Calculated properties

compound & space group & case & method & remark & energy of formation [eV per atom] \\
\hline
In2Os & Fddd, No. 70 & - & MACE-MPA-0 (machine-learned potential) & - & 0.42 \\
B8N2AsP3Sb2 & C2, No. 5 & - & DFT-PBEsol & - & -0.11 \\
SnGeSi4 & P3m1, No. 156 & - & PET-OMAD-S (machine-learned potential) & - & 0.09 \\
Ti4CdMg3N8 & P1, No. 1 & - & DFT-r2SCAN & - & -1.37 \\
CSi5 & C222, No. 21 & - & DFT (LDA) & doubtful: it includes the strain energy of another functional's geometry & 0.19 \\
SnGaRu4Sc2 & P4/mmm, No. 123 & - & vdW-DF2 & - & -0.39 \\
Y2TiMoCSi2 & P1 & - & DFT-r2SCAN & - & -0.73 \\
W2B3 & Cmcm, No. 63 & - & DFT-PBEsol & - & -0.26 \\
Hg4CdZnSe2Te4 & C2, No. 5 & - & BEEF-vdW & doubtful: it includes the strain energy of another functional's geometry & -0.14 \\
HgAg2SiSe2Te2 & Cm, No. 8 & Cm atomic arrangement with 50% mixed pairs & PET-MAD-S 1.6 (machine-learned potential) & - & -0.22 \\
Al5Cu3Pt2 & P4/mmm, No. 123 & - & DFT-r2SCAN & - & -0.54 \\
AlSr2NbO6 & I4/mmm & P4/mmm order with 100% unlike pairs & DFT-r2SCAN & - & -3.35 \\